Ti5In (010) surface [Amm2, orthorhombic], slab thickness = 7.3 Å / DFT (PBEsol) / work function 3.46 eV
SrRuGa, film with its surfaces parallel to the (101) planes, ~8 Å thick, indexed on the ordered crystal's axes / r2SCAN meta-GGA / work function 3.68 eV
SrAu2AgGe, film with its surfaces parallel to the (010) planes, thickness ≈ 9 Å, indexed as {100} in the underlying tetragonal cell, Si substituted for the outermost Ge / SOGGA / work function 3.61 eV
HfW3C4 (010) surface [C2/m, monoclinic], slab thickness = 6.2 Å / HSE06 hybrid DFT / work function 4.09 eV
Y3C2, film with its surfaces parallel to the (11-20) planes, thickness of about 7 Å, with substitution of the outermost Y by Lu / HSE06 hybrid DFT (remark: doubtful: this k-mesh is coarse for a metal) / work function 2.62 eV
ScHf3Pt2, (110) film, about 8 Å thick (on the ordered crystal's own axes) / DFT (PBEsol) / work function 3.39 eV
SrPdAuAs2 [P4/nmm], (100) surface, 4.5 Å film / DFT (PBEsol) (remark: doubtful) / work function 3.93 eV
Pt5PdCu6 (001) surface [P2/m, monoclinic], slab thickness = 13.0 Å / vdW-DF2 / work function 5.59 eV
MgY2Se3, (001) film, about 9 Å thick (on the ordered crystal's own axes), with Sc for the outermost Y / r2SCAN meta-GGA / work function 2.22 eV
Mg2NbPd3 (110) surface [P4/mmm, tetragonal], slab thickness = 10.3 Å / r2SCAN meta-GGA / work function 4.13 eV
Th2NSbO (100) surface [I-4m2, tetragonal], slab thickness = 12.0 Å / SCAN+rVV10 / work function 3.21 eV
TiRu2Si [Fm-3m], (110) surface, 6.3 Å film / HSE06 hybrid DFT / work function 4.37 eV